Calculated properties

The point defect N_P in ordered AlP0.5As0.5 (space group P-4m2, No. 115) (1 of 8 replaced) was studied in SevenNet-0 (machine-learned potential), where its substitution energy E_sub equals 0.23 eV.
Na substituting for Zr in ZrTiMoSi6 (space group P2) (1 in 4) was studied in MACE-MPA-0 (machine-learned potential), where its substitution energy E_sub equals 3.60 eV.
The point defect Sb_Si in pyrite-type silicon diphosphide (1 of 8 replaced) was studied in optB86b-vdW (remark: doubtful: it includes the strain energy of another functional's geometry), where its substitution energy E_sub equals 1.57 eV.
Within GGA-PBEsol, the point defect Zn_Si (4-fold site) in RhThSi3 (space group I4mm, No. 107) (1 of 15 replaced) is found to have a substitution energy E_sub of 0.54 eV.
Cl substituting for O in CuO (space group P42/mmc) (1 in 16) was studied in LDA (remark: doubtful), where its substitution energy E_sub equals 2.06 eV.
The point defect Al_C in SiC2N4 (space group Pn-3m, No. 224) (1 of 8 replaced) was studied in r²SCAN+D4 (remark: doubtful: it includes the strain energy of another functional's geometry), where its substitution energy E_sub equals 2.36 eV.
Bi substituting for Sn in rock-salt SnSe (space group Fm-3m) (1 in 16) was studied in GGA-PBE (remark: doubtful), where its substitution energy E_sub equals 0.71 eV.
Within TPSS, the point defect Mn_Li in LiNa2F3 (space group P-3m1, No. 164) (1 of 4 replaced) (remark: doubtful: it includes the strain energy of another functional's geometry) is found to have a substitution energy E_sub of 4.71 eV.
The point defect S_Cl in CsHClF (space group Ima2, No. 46) (1 of 8 replaced) was studied in SevenNet-l3i5 (machine-learned potential) (remark: doubtful: it relaxed to a cell whose proportions differ from the given one's by over 8%), where its substitution energy E_sub equals 2.28 eV.
In substituting for Si (site 2 of 4) in Si6CGe5 (space group Pmm2) (1 in 12) was studied in PET-OMat-S (machine-learned potential), where its substitution energy E_sub equals -0.25 eV.
The point defect Se_Sb in Mg2Na2SbAs (space group Pmma, No. 51) (1 of 4 replaced) was studied in RPBE (remark: doubtful: it includes the strain energy of another functional's geometry), where its substitution energy E_sub equals -0.34 eV.
In substituting for Cd in CdZnSeTe (space group R3m) (1 in 7) was studied in GGA-PBEsol, where its substitution energy E_sub equals 0.96 eV.
Within GGA-PBE, the point defect Ti_Nb (site 1 of 2) in VNb2Ta3C3 (space group P3m1, No. 156) (1 of 8 replaced) (remark: doubtful: it includes the strain energy of another functional's geometry) is found to have a substitution energy E_sub of -0.26 eV.
Within GGA-PBEsol, Mg substituting for In in Sc3InN4 (space group Cmmm) (1 in 4) is found to have a substitution energy E_sub of -1.23 eV.
Within GGA-PBEsol, the point defect Al_Y (site 3 of 3) in Sc4Y3N7 (space group R3m, No. 160) (1 of 9 replaced) (remark: doubtful: it relaxed to a cell whose proportions differ from the given one's by over 8%) is found to have a substitution energy E_sub of 2.25 eV.
The point defect As_S in VSSe (space group P63mc, No. 186) (1 of 8 replaced) was studied in PBE+D3(BJ), where its substitution energy E_sub equals 1.50 eV.
Within GGA-PBEsol, the point defect Ga_Ge (4-fold site) in Ge2SiN4 (space group R3m, No. 160) (1 of 8 replaced) is found to have a substitution energy E_sub of 0.93 eV.
Within r²SCAN+D3(BJ)-ATM, the point defect P_Te (site 2 of 2) in In2RbCsTe4 (space group C2, No. 5) (1 of 16 replaced) (remark: doubtful: it includes the strain energy of another functional's geometry) is found to have a substitution energy E_sub of 2.00 eV.
The point defect Te_S in Cd3SeS2 (space group Imm2, No. 44) (1 of 10 replaced) was studied in LDA (remark: doubtful: it includes the strain energy of another functional's geometry), where its substitution energy E_sub equals 0.80 eV.
Within r²SCAN, the point defect Sn_Sb in La2Sb (space group I4/mmm, No. 139) (1 of 10 replaced) (remark: doubtful: it includes the strain energy of another functional's geometry) is found to have a substitution energy E_sub of 1.04 eV.
The point defect Eu_Ba in ordered Ba0.5Sr0.5 (space group Pm-3m, No. 221) (1 of 16 replaced) was studied in MACE-MPA-0 (machine-learned potential), where its substitution energy E_sub equals 0.08 eV.
Within MACE-MPA-0 (machine-learned potential), the point defect O_N (site 4 of 4) in TiHf2N3 (space group P2/m, No. 10) (1 of 12 replaced) is found to have a substitution energy E_sub of -1.63 eV.
Within GGA-PBEsol, the point defect F_O in rutile-type ruthenium dioxide (1 of 16 replaced) is found to have a substitution energy E_sub of -0.28 eV.
Within r²SCAN, the point defect P_S (next to 2 In and 1 Sn) in In4SnS8 (stannum indium sulfide) (space group R3m, No. 160) (1 of 16 replaced) (remark: doubtful: it includes the strain energy of another functional's geometry) is found to have a substitution energy E_sub of 2.43 eV.